| Compound | Space group | System | Functional | Result |
|---|---|---|---|---|
| Ru$_{3}$ZrN$_{4}$ | Cmmm, #65 | pressurized to 6 GPa | optB86b-vdW | electronic DOS in a window of about ±0.2 eV centered on the Fermi energy 0.940 states/eV per atom |
| ZnSn$_{2}$PbSe$_{4}$ | Pmm2, #25 | - | SevenNet-0 (machine-learned potential) | average volume per atom 27.0 Å³ per atom |
| Rb2NaTa3O9 | P-3m1 | on the lattice of K2NaTa3O9 | DFT-PBEsol | mean NN distance 2.150 angstrom; mean distance between the rubidium site and the 12 closest atoms 2.819 angstrom |
| HgBrI | Cmc2$_{1}$, #36 | pressurized to 1 GPa | MACE-MPA-0+D3(BJ) (machine-learned potential) | average volume per atom 32.6 Å³ per atom |